Within r2SCAN+rVV10, a substrate-free (0001) slab of 6 cation planes cut from hexagonal La2O3 (space group P-3m1) (Miller-indexed on a 3.9 × 3.9 × 6.1 Å cell, 2×2 surface supercell, no adsorbates, 1 Al replacing La per 53 Å² cell in the first subsurface cation layer) (remark: not checked against measurements) is found to have a mean CN_eff(Al) of 4.0, a mean Al–ligand bond length of 1.808 Å, an average Bader effective charge of Al of 2.46 e and an avg. bond-vector change (far from dopants) of 0.03 Å.

Within r2SCAN+rVV10, a freestanding (0001)-oriented film of wurtzite GaN (P63mc, 7 cation layers thick) (p(2×2), +P face capped with 3 OH⁻ and −P face with 3 H⁺, 1 Al on Ga sites per 35 Å², dopants in the top cation layer of the +P face) (remark: not checked against measurements) is found to have a mean CN_eff(Al) of 4.9, a mean Al–ligand bond length of 1.924 Å, an average Bader effective charge of Al of 2.48 e and an avg. bond-vector change (far from dopants) of 0.00 Å.